{"compound": "dangling orbital on indium coordinated by two P and one O in the vicinity of the interface that HfO2 forms with the In-terminated (001) surface of InP", "system": "1.0 Å into the InP from interface 2, the lower cation-terminated (001) face of InP against HfO2, Fermi level at the VBM of InP, against H2 molecules", "method": "hybrid DFT (HSE06)", "remark": "one site in one model; the carrier is trapped on other atoms nearby; not checked against measurements", "formation energy of the charge state -1 defect from the hydrogen-passivated site [eV]": 1.85}